- 2H-silver gallium oxide: r2SCAN with spin–orbit coupling (remark: The undoped crystal's own electrons and holes change the coefficient by 10 μV/K or more up to 10¹⁸ per cm³ at 900 K, and the second set's often at heavier doping and lower temperature too. Those values hang on the gap, and on giving electrons and holes the same relaxation time. r2SCAN usually makes a gap too narrow. HSE06 gives these bands a gap of 2.05 eV) undoped carriers of each sign (600 K) 2.9e+15 per cm³
- K2PtTe2 (Immm): HSE06 with spin–orbit coupling undoped carriers of each sign (600 K) 2.3e+14 per cm³
- Ba4BiPO (I4mm): HSE06 with spin–orbit coupling undoped carriers of each sign (300 K) 8.2e+12 per cm³
- hafnium trisulfide (P21/m): HSE06 with spin–orbit coupling undoped carriers of each sign (900 K) 1e+15 per cm³